Computed values

[SOGGA] IrB in P63/mmc: formation energy from the elements = -0.2 eV atom⁻¹